DFT results

Calculations on Sr2CaAu (Pnma) with DFT (r2SCAN) yield a plasma frequency of 2.12 eV, a rms Fermi velocity of 2.92 ×10⁵ m/s, a resistivity times mean free path of 35.3 ×10⁻¹⁶ Ω m², a lowest plasma frequency of 1.82 eV, a highest plasma frequency of 2.52 eV and a resistivity times mean free path along best axis of 25.3 ×10⁻¹⁶ Ω m².
With DFT (r2SCAN), we obtain for Mg2ZnIn8 (P4/mmm) a plasma frequency of 7.52 eV, a rms Fermi velocity of 11.6 ×10⁵ m/s, a resistivity times mean free path of 10.6 ×10⁻¹⁶ Ω m², a lowest plasma frequency of 7.15 eV, a highest plasma frequency of 7.70 eV and a resistivity times mean free path along best axis of 10.1 ×10⁻¹⁶ Ω m².
Calculations on HfTi5Zn4 (P4/mmm) with DFT (r2SCAN) yield a plasma frequency of 2.32 eV, a rms Fermi velocity of 2.43 ×10⁵ m/s, a resistivity times mean free path of 25.1 ×10⁻¹⁶ Ω m², a lowest plasma frequency of 0.93 eV, a highest plasma frequency of 2.76 eV and a resistivity times mean free path along best axis of 18.2 ×10⁻¹⁶ Ω m².
Calculations on CaAu2Al4 (Pnma) with DFT (r2SCAN) yield a plasma frequency of 4.24 eV, a rms Fermi velocity of 6.72 ×10⁵ m/s, a resistivity times mean free path of 19.5 ×10⁻¹⁶ Ω m², a lowest plasma frequency of 2.18 eV, a highest plasma frequency of 5.97 eV and a resistivity times mean free path along best axis of 10.2 ×10⁻¹⁶ Ω m².
Calculations on LaPd2Sn2 (P21/m) with DFT (r2SCAN) yield a plasma frequency of 4.57 eV, a rms Fermi velocity of 5.91 ×10⁵ m/s, a resistivity times mean free path of 14.5 ×10⁻¹⁶ Ω m², a lowest plasma frequency of 3.55 eV, a highest plasma frequency of 5.04 eV and a resistivity times mean free path along best axis of 12.1 ×10⁻¹⁶ Ω m².
Calculations on Sc3Co2ZnIn3 (P-6) with DFT (r2SCAN) yield a plasma frequency of 2.70 eV, a rms Fermi velocity of 2.65 ×10⁵ m/s, a resistivity times mean free path of 20.2 ×10⁻¹⁶ Ω m², a lowest plasma frequency of 2.36 eV, a highest plasma frequency of 3.28 eV and a resistivity times mean free path along best axis of 15.4 ×10⁻¹⁶ Ω m².
Calculations on Ti5IrPt4 (P4/mmm) with DFT (r2SCAN) yield a plasma frequency of 4.61 eV, a rms Fermi velocity of 4.42 ×10⁵ m/s, a resistivity times mean free path of 10.8 ×10⁻¹⁶ Ω m², a lowest plasma frequency of 3.92 eV, a highest plasma frequency of 4.92 eV and a resistivity times mean free path along best axis of 9.46 ×10⁻¹⁶ Ω m².
Calculations on TaNbMo2 (Fm-3m) with DFT (r2SCAN) yield a plasma frequency of 8.08 eV, a rms Fermi velocity of 8.69 ×10⁵ m/s and a resistivity times mean free path of 6.81 ×10⁻¹⁶ Ω m².
With DFT (r2SCAN), we obtain for La12RuIr6 (R-3) a plasma frequency of 1.83 eV, a rms Fermi velocity of 2.75 ×10⁵ m/s, a resistivity times mean free path of 43.0 ×10⁻¹⁶ Ω m², a lowest plasma frequency of 1.75 eV, a highest plasma frequency of 1.99 eV and a resistivity times mean free path along best axis of 35.8 ×10⁻¹⁶ Ω m².
With DFT (r2SCAN), we obtain for Mn2Fe2Ru (C2/m) a plasma frequency of 2.29 eV, a rms Fermi velocity of 2.01 ×10⁵ m/s, a resistivity times mean free path of 22.8 ×10⁻¹⁶ Ω m², a lowest plasma frequency of 1.87 eV, a highest plasma frequency of 2.54 eV and a resistivity times mean free path along best axis of 17.9 ×10⁻¹⁶ Ω m².
With DFT (r2SCAN), we obtain for ScNbAs (Pnma) a plasma frequency of 2.91 eV, a rms Fermi velocity of 3.77 ×10⁵ m/s, a resistivity times mean free path of 22.4 ×10⁻¹⁶ Ω m², a lowest plasma frequency of 2.30 eV, a highest plasma frequency of 3.42 eV and a resistivity times mean free path along best axis of 15.4 ×10⁻¹⁶ Ω m².
With DFT (r2SCAN), we obtain for NiSnTe (Pmn21) a plasma frequency of 3.21 eV, a rms Fermi velocity of 4.81 ×10⁵ m/s, a resistivity times mean free path of 24.4 ×10⁻¹⁶ Ω m², a lowest plasma frequency of 2.88 eV, a highest plasma frequency of 3.74 eV and a resistivity times mean free path along best axis of 20.1 ×10⁻¹⁶ Ω m².
Calculations on InZrS2 (R-3m) with r²SCAN+rVV10 yield a plasma frequency of 4.33 eV, a rms Fermi velocity of 6.24 ×10⁵ m/s, a resistivity times mean free path of 17.4 ×10⁻¹⁶ Ω m², a lowest plasma frequency of 2.22 eV, a highest plasma frequency of 5.06 eV and a resistivity times mean free path along best axis of 12.9 ×10⁻¹⁶ Ω m².
With DFT (r2SCAN), we obtain for Ti5Ru4In (P4/mmm) a plasma frequency of 2.14 eV, a rms Fermi velocity of 3.29 ×10⁵ m/s, a resistivity times mean free path of 39.1 ×10⁻¹⁶ Ω m², a lowest plasma frequency of 0.98 eV, a highest plasma frequency of 2.52 eV and a resistivity times mean free path along best axis of 28.7 ×10⁻¹⁶ Ω m².
Calculations on Ba2Pd17 (R-3m) with DFT (r2SCAN) yield a plasma frequency of 2.37 eV, a rms Fermi velocity of 1.77 ×10⁵ m/s, a resistivity times mean free path of 17.7 ×10⁻¹⁶ Ω m², a lowest plasma frequency of 2.22 eV, a highest plasma frequency of 2.43 eV and a resistivity times mean free path along best axis of 17.3 ×10⁻¹⁶ Ω m².
With DFT (r2SCAN), we obtain for Sc5Sn4 (P63/mcm) a plasma frequency of 1.80 eV, a rms Fermi velocity of 2.09 ×10⁵ m/s, a resistivity times mean free path of 35.3 ×10⁻¹⁶ Ω m², a lowest plasma frequency of 1.44 eV, a highest plasma frequency of 2.35 eV and a resistivity times mean free path along best axis of 20.9 ×10⁻¹⁶ Ω m².